RuAl (space group Pm-3m), osmium diffusing by the vacancy mechanism, substitutional on the Al site, paired with V_Al by r²SCAN → Bader atomic charge of osmium in the transition-state configuration -2.22 e, μ(Os) at the transition state 0.14 Bohr magnetons, V_rel (saddle point) 4.0 Å^3, minimum Os-Al distance at the transition state 2.36 Å, minimum Os-Ru distance at the transition state 2.62 Å
Ta2N (space group P-31m), osmium replacing tantalum (Os_Ta) by r²SCAN → partial charge on osmium from Bader analysis -0.40 e, local magnetic moment on Os 0 Bohr magnetons, relaxation volume ΔV_rel -2.4 Å^3, d_min(Os-N) 2.06 Å